Calculated properties

We ran HSE06 hybrid DFT on HfTeH2 in R3m and found that its energy of formation is -0.6 eV per atom.

When MgNbVO2F8 in Cm is calculated with rVV10, the energy of formation is -3.1 eV per atom.

When SbAlO3 in Pm-3m is calculated with r2SCAN meta-GGA, the energy of formation is -2.0 eV per atom.

We ran rev-vdW-DF2 on ordered PbGe0.5Sn0.5 in Pmm2 and found that its energy of formation is 0.2 eV per atom.

We ran r2SCAN meta-GGA on Cs2LiAg3Cl4I2 in P1 and found that its energy of formation is -1.3 eV per atom.

When BaBi2S2O4 in C2 is calculated with r2SCAN meta-GGA, the energy of formation is -1.1 eV per atom.

We ran r²SCAN+SOC on TaHfMoP3 in R3 and found that its energy of formation is -1.0 eV per atom.

When magnesium palladium copper silicide (MgPdCuSi) in F-43m is calculated with GAM, the energy of formation is -0.4 eV per atom.

We ran DFT (PBEsol) on ordered ZnS0.75Se0.25 in I4/mmm and found that its energy of formation is -0.5 eV per atom.

When Mn2Ge2STe3 in R3m is calculated with N12 (remark: not the ground state), the energy of formation is 0.0 eV per atom.

We ran WC on the Ti-Mo-Au compound Ti3Mo3Au2 in R32 (remark: doubtful: it includes the strain energy of another functional's geometry) and found that its energy of formation is -0.2 eV per atom.

We ran SevenNet-0 (machine-learned potential) on YNi2Zn in P63/mmc and found that its energy of formation is -0.4 eV per atom.

When potassium silver fluoride (KAgF6) in R-3m is calculated with r2SCAN meta-GGA, the energy of formation is -1.5 eV per atom.

When Ga2Si2O7 in C2/m is calculated with optB88-vdW, the energy of formation is -2.5 eV per atom.

We ran r²SCAN+D3(BJ) on Cs2Rb2OAt2 in I4/mmm and found that its energy of formation is -1.6 eV per atom.

When magnesium mercury zinc telluride (Mg2HgZnTe4) in Pmm2 is calculated with HSE06 hybrid DFT, the energy of formation is -0.7 eV per atom.

We ran BLYP+SOC on the Mg-Ag-Al compound Mg4AgAl in I422 and found that its energy of formation is -0.1 eV per atom.

When potassium sodium thallium iodide (KNaTl2I4) in P2/m is calculated with WC (remark: doubtful: it includes the strain energy of another functional's geometry), the energy of formation is -1.1 eV per atom.

When GaSc3N4 in C2/m is calculated with AM05 (remark: doubtful: it includes the strain energy of another functional's geometry), the energy of formation is -1.7 eV per atom.

When Ge2Al3GaO8 in P1 is calculated with MACE-MPA-0 (machine-learned potential), the energy of formation is -2.4 eV per atom.

When Ti2InN MAX phase is calculated with OFR2, the energy of formation is -1.2 eV per atom.

When Nb2V2CN3 in Pm is calculated with DFT-LDA (remark: doubtful: it includes the strain energy of another functional's geometry), the energy of formation is -1.1 eV per atom.

We ran DFT (PBEsol) on Ba2Al4Si3Ge in P-4m2 and found that its energy of formation is -0.3 eV per atom.

We ran r2SCAN meta-GGA on the Mn-Fe compound Mn2Fe in C2/c and found that its energy of formation is 0.5 eV per atom.